Calculated properties

At the GGA-PBEsol level, a neutral zirconium antisite on the zinc site (Zr_Zn) (next to 4 Al, 4 Zn and 4 Zr) in Al3 Zn3 Zr2 (Pmmm, #47) (32-atom cell, chemical potentials of the pure elements) shows a formation energy of 1.4 eV.
At the r2SCAN meta-GGA level, a (001)-oriented La1 Mg2 Pd1 surface (Cmcm, #63) (slab thickness = 12.4 Å) shows an electronic DOS in a window of about ±0.2 eV centered on the Fermi energy of 0.440 states/eV per atom.
According to HSE06 hybrid DFT, Mg substituting for Ca (16-fold site) in Ca3Pt2Ga9 (C2/m) (1 in 6) has an electronic DOS in a window of about ±0.4 eV centered on the Fermi energy of 0.252 states/eV per atom.
At the WC level, a neutral aluminum antisite on the platinum site (Al_Pt) in Al5 Ni1 Pt2 Ru2 (P4/mmm, #123) (40 atoms/cell) shows an electronic DOS in a window of about ±0.4 eV centered on the Fermi energy of 0.390 states/eV per atom.
At the TASK level, a free-standing 2D crystal of Cl1 Sb1 Te1 (P3m1, #156) (2 monolayers) (remark: doubtful) shows an electron affinity χ of 6.0 eV.
At the HSE06 hybrid DFT level, a (101) surface slab of Au1 Ir1 Sn4 (t_film ≈ 11 Å, surface ∥ parent {111}_cubic, outermost Sn → Pb) shows a theoretical electronic band gap of 0.0 eV.
According to PET-OMAD-S (machine-learned potential), Y3RuIn3Ge2 (P-62m) has a VRH shear modulus G of 46.33 GPa, a Young's modulus (Voigt–Reuss–Hill average) of 117.5 GPa, a c11 of 135.2 GPa, a c12 of 44.08 GPa, a c13 of 69.73 GPa and a c33 of 124.3 GPa.
According to GGA-PBEsol, the (10-11) surface of Fe3AlGe (R-3m) (4.2 Å film) has a mean nearest-neighbour (NN) spacing of 2.377 Å, a geometric slab thickness excluding atomic radii of 3.316 Å and a closest atom–atom distance of 2.336 Å.
According to DD-r2SCANH, an aluminum dopant on a manganese site (Al_Mn) (site 2 of 2) in alpha-manganese molybdate (C2/m, #12) (25% Al doping) (remark: not the ground state; doubtful) has a theoretical widest DOS gap near the Fermi level E_F of 1.763 eV.
According to GGA-PBEsol, a (10-10) surface slab of Co5 Fe6 Ni1 (t_film ≈ 10 Å, surface ∥ parent {211}_cubic, outermost Fe → Ru) (remark: doubtful: the cells may differ in a second way, such as a distortion that only some of them made, so their differences needn't come from the stated change) has an electronic DOS in a window of about ±0.2 eV centered on the Fermi energy of 0.986 states/eV per atom and a spin polarisation near the Fermi level of -14.36 %.
According to r2SCAN meta-GGA, a carbon dopant on a gallium site (C_Ga) in hexagonal YGaO3 (P63cm, #185) (sublattice concentration 1/6) (remark: doubtful) has an energy of substitution of 5.7 eV.
At the GGA-PBEsol level, a (100)-oriented Bi1 La2 N1 surface (P4/nmm, #129) (slab thickness = 4.8 Å) shows an IP of 3.1 eV.